With r2SCAN + spin-orbit coupling, we obtain for Cu₂ZnSnSe₃S [P1, triclinic] (remark: The undoped crystal's own electrons and holes change the coefficient by 10 μV/K or more up to 10¹⁸ per cm³ at 300 K, up to 10¹⁹ at 600 K and up to 10²⁰ at 900 K, and the second set's often at heavier doping and lower temperature too. Those values, of which some even have their sign reversed, hang on the gap, and on giving electrons and holes the same relaxation time. r2SCAN usually makes a gap too narrow. HSE06 gives these bands a gap of 0.86 eV) an intrinsic charge-carrier density (n_i, 300 K) of 9.8e+16 cm⁻³, an intrinsic charge-carrier density (n_i, 600 K) of 2e+18 cm⁻³ and an intrinsic charge-carrier density (n_i, 900 K) of 9.7e+18 cm⁻³.

Calculations on TlCr₃S₅ [C2/m, monoclinic] with r2SCAN and HSE06 yield a strongest IR peak position of 303 cm^-1, an intensity of the strongest IR band of 616 km/mol, a sum of IR intensities of 3030 km/mol and an ω_LO,max of 388 cm^-1.

With r2SCAN+U, we obtain for CaNi₃(CO₃)₄ [R32, rhombohedral] a 298 K rms displacement ⟨u_c²⟩^(1/2) of calcium atoms of 0.092 Å, an rms displacement of Ca perpendicular to c at 298 K of 0.092 Å, a 298 K rms displacement ⟨u_c²⟩^(1/2) of nickel atoms of 0.085 Å, an rms displacement of Ni perpendicular to c at 298 K of 0.070 Å, a 298 K rms displacement ⟨u_c²⟩^(1/2) of carbon atoms of 0.088 Å and an rms displacement of C perpendicular to c at 298 K of 0.074 Å.

Calculations on hole carriers in Al₄C₂SeS [I4̄, tetragonal] with r2SCAN + spin-orbit coupling yield a maximum PF/τ at room temperature of 25 ×10¹⁰ W/(m K² s), a maximum PF/τ at 600 K of 70 ×10¹⁰ W/(m K² s) and a maximum PF/τ at 900 K of 110 ×10¹⁰ W/(m K² s).

Calculations on BaGa₂Sb₂O₇ [R32, rhombohedral] with DFT (r2SCAN) (remark: without LO-TO splitting) yield a highest-frequency Γ mode without LO–TO splitting of 901 cm^-1.

Calculations on NiAu₂GaO₆ [C2/c, monoclinic] (temperature: 600 K) with r2SCAN+U yield a κ_L along a of 6.4 W/m-K, a κ_L,b of 6.9 W/m-K and a LTC along the c-axis of 3.5 W/m-K.

Calculations on Sc₃Sb₂Te [P6₃/mmc, hexagonal] with r2SCAN+rVV10 yield a volume per atom of 25.2 Å³/atom.

Calculations on Ag4SnP10 [R3m] with HSE06 + spin-orbit coupling yield an intrinsic conductivity per unit relaxation time (σ/τ) at room temperature of 0.61 ×10¹⁸ per Ω m s, an intrinsic conductivity per unit relaxation time (σ/τ) at T = 600 K of 1.6 ×10¹⁸ per Ω m s and an intrinsic conductivity per unit relaxation time (σ/τ) at T = 900 K of 2.9 ×10¹⁸ per Ω m s.

Calculations on holes in CaYCuSe3 [Cmcm] with HSE06 + spin-orbit coupling yield a S (600 K, doping 1e+18 cm⁻³) of 570 uV/K, a S (600 K, doping 1e+19 cm⁻³) of 375 uV/K, a S (600 K, doping 1e+20 cm⁻³) of 198 uV/K and a S (600 K, doping 1e+21 cm⁻³) of 74 uV/K.

With DFT (r2SCAN), we obtain for Ho₃ScO₆ [R3̄, rhombohedral] (temperature: 300 K) a phonon thermal conductivity of 12 W/m-K, a lattice thermal conductivity without isotope scattering of 12 W/m-K, a lattice thermal conductivity at a grain size of 100 nm of 5.6 W/m-K, a lattice thermal diffusivity of 5.2 mm²/s, a ρc_v of 2.39 MJ/(m³ K) and an anharmonic linewidth/frequency (heat-capacity-weighted, %) of 1.5.

With PBEsol + spin-orbit coupling, we obtain for TiW₃ [P4/mmm, tetragonal] a critical temperature T_c (Coulomb pseudopotential μ* = 0.10) of 0.93 K and a critical temperature T_c (Coulomb pseudopotential μ* = 0.16) of 0.14 K.

Calculations on negative charge carriers (e⁻) in Hf₂TeS₆ [C2/m, monoclinic] with r2SCAN + spin-orbit coupling yield a S (900 K, doping 1e+18 cm⁻³) of -644 uV/K, a S (900 K, doping 1e+19 cm⁻³) of -448 uV/K, a S (900 K, doping 1e+20 cm⁻³) of -256 uV/K and a S (900 K, doping 1e+21 cm⁻³) of -115 uV/K.

Calculations on hole carriers in Ga₂MoO₆ [P4₂/mnm, tetragonal] with HSE06 + spin-orbit coupling yield a S (300 K, doping 1e+18 cm⁻³) of 562 uV/K, a S (300 K, doping 1e+19 cm⁻³) of 364 uV/K, a S (300 K, doping 1e+20 cm⁻³) of 178 uV/K and a S (300 K, doping 1e+21 cm⁻³) of 47 uV/K.

Calculations on CoFeCrO₄ [Imma, orthorhombic] with r2SCAN+U yield a one-dimensional rms displacement of Co atoms at 298 K of 0.066 Å, a one-dimensional rms displacement of Fe atoms at 298 K of 0.062 Å, a one-dimensional rms displacement of Cr atoms at 298 K of 0.057 Å and a one-dimensional rms displacement of O atoms at 298 K of 0.070 Å.

Calculations on Sr₂Pt₃O₈ [R3̄m, rhombohedral] with DFT (r2SCAN) yield a strongest IR peak position of 511 cm^-1, an intensity of the strongest IR band of 4150 km/mol, a sum of IR intensities of 6770 km/mol and an ω_LO,max of 658 cm^-1.

With r2SCAN+rVV10, we obtain for RbNa₂SmI₆ [R3, rhombohedral] a nearest-neighbour Sm–I distance of 3.09 Å, a nearest-neighbour Na–I distance of 3.13 Å and a nearest-neighbour Rb–I distance of 3.51 Å.